Q: What does r²SCAN+rVV10 give for low cristobalite (silica) (remark: doubtful: it includes the strain energy of another functional's geometry)?
A: The total-energy difference E − E_C2221 is -2.13 meV per atom.